First-principles data

In2GaAlN4 in Pm, -1% uniaxial strain along [010] by r²SCAN → atomic volume 13.2 A^3/atom
InGaSe2, sheet by GGA-PBEsol (remark: doubtful) → conduction band minimum below the vacuum level 4.44 eV